Computed values

O interstitial at the asymmetric Σ27 (1 -4 1)/(-11 -4 5) grain boundary in bcc Mo (θ = 35.4°), stability rank 18 (of 87 sites, from the most stable down) by ML interatomic potential, 0.79 solute atoms per nm² of area / PBEsol (remark: not checked against measurements; the solute changed the boundary's structure) / segregation energy E_seg, referenced to the lowest-energy site in bulk Mo (negative means segregation is favorable) -2.29 eV